We ran RPBE ΔSCF on r²SCAN+rVV10 geometries on a Zn atom (in C2H5Zn; bonded to C, and to 3 Ag of the surface) of the adsorbed product of the step ZnEt2 → ZnEt* + Et* on bare Ag(111) (coverage 0.87 per nm²) (remark: its lab check passed, but had no case like this; its calibration, in a metal, may not carry over; the product may have lower forms) and found that its binding energy of the Zn 2p3/2 photoemission line (zero at the Fermi level, calibrated using one measured line) is 1021.48 eV. When a Zn atom (bonded to 2 C, and to 4 W of the surface) of intact adsorbed ZnEt2 on adsorbate-free W(110) (at a coverage of 0.88/nm²) is calculated with PBEsol ΔSCF on r²SCAN+rVV10 geometries (remark: its lab check passed, but had no case like this; its calibration, in a metal, may not carry over; at best metastable, as a reacted form is lower), the binding energy of the Zn 2p3/2 photoemission line (zero at the Fermi level, calibrated using one measured line) is 1021.17 eV.